With vdW-DF, we obtain for an Ag dopant on a Hg site (site 2 of 4) in Hg$_8$STe$_7$ (Fmm2, no. 42) (substitution level 1/16) (remark: doubtful: it includes the strain energy of another functional's geometry) a substitution energy E$_{sub}$ of 0.8 eV.

With vdW-DF3-opt1, we obtain for a Ca dopant on a Pd site in PdSe$_2$ (Pa$\bar{3}$, no. 205) (substitution level 1/8) (remark: doubtful) a substitution energy E$_{sub}$ of -2.2 eV.